Compound	System	Functional	Remark	net Mo gain per ALD cycle at a substrate temperature of 200 °C [atoms/nm²]	net Mo gain per ALD cycle at a substrate temperature of 300 °C [atoms/nm²]	net Mo gain per ALD cycle at a substrate temperature of 400 °C [atoms/nm²]
MoBr4/N2H4 thermal ALD process for Mo on Mo(110)	doses: 10 Pa for 2 s then 100 Pa for 10 s, with 5 s purges	a mean-field microkinetic model on r2SCAN+rVV10//rev-vdW-DF2 (worse than guessing on published processes)	this model missed its lab check; saturation is unsure, as dense layers rebuild the surface; no growth of Mo, with solid MoN favoured; that may be false, as this functional puts deposition too far uphill	0.00	0.00	0.00